Computed values

Within PBEsol, Sn$_3$Ge$_3$Pb$_2$ [No. 160] is found to have a density of states within about 0.2 eV of the Fermi energy of 0.134 states/eV per atom.